First-principles data

monoclinic HfO2, substitutional niobium on the hafnium site complexed with hydrogen at an interstitial site, overall spin moment 1 μB when the defect charge is +1, 0 μB when it is 0, metastable arrangement when it is +1 | HISS | mass-weighted displacement ΔQ between the charge states (+1/0) 4.60 amu^½ Å | largest displacement of an atom between the charge states (+1/0) 1.16 Å
Si(100)-(2×1), with one I on each dimer atom, etch step (*Si)2(*SiI)SiI + H2O(g) → (*Si)2(*SiI)Si(OH) + HI(g) (H2O replacing I), 1.18 nm² cell | r²SCAN+rVV10 (remark: includes the strain of a crowded layer; so low a frequency is only rough) | lower bound on the transition state's imaginary frequency 96 cm-1
α-cristobalite SiO2(101) with 4.9 single silanols per nm², band of the Si-O stretch of OH bonded to Si (mixed with the motion of the slab's own bonds; the lower in wavenumber of 2 such; 2 modes per cell) at the reacting site before the step O-HfCl3* + O → O-HfOCl2* + Cl (earlier: HfCl4 binds at O-H and loses Cl as HCl), 1.6 nm² cell | rev-vdW-DF2 (remark: not checked against measurements) | infrared intensity (per cell, field normal to the surface) 140 km/mol
alpha-Al2O3 [R-3c], substitutional carbon on the oxygen site complexed with substitutional yttrium on the aluminum site, charge +3, spin 1/2, about C1 symmetry, nucleus: O with 4 Al at 1.84 to 1.96 Å, 2.52 Å from the atom with the most spin | r²SCAN on HSE06 geometries (remark: in a test radical the isotropic part was over 25% off the all-electron value) | isotropic ¹⁷O hyperfine coupling a -16.7 MHz | axial ¹⁷O hyperfine coupling b (A∥ = a + 2b) -6.59 MHz